Simulation summary

| Formula | Symmetry | Theory | Result |
|---|---|---|---|
| BiCuS3Sr | P2_1/m, No. 11 | r²SCAN | mean onsite force constant of the strontium atoms 65 N/m; mean onsite force constant of the bismuth atoms 95 N/m; mean onsite force constant of the copper atoms 42 N/m; mean onsite force constant of the sulfur atoms 83 N/m |
| S6Sc2TeTl2 | C2/m, No. 12 | r2SCAN+rVV10 | mean onsite force constant of the thallium atoms 26 N/m; mean onsite force constant of the scandium atoms 128 N/m; mean onsite force constant of the tellurium atoms 143 N/m; mean onsite force constant of the sulfur atoms 94 N/m |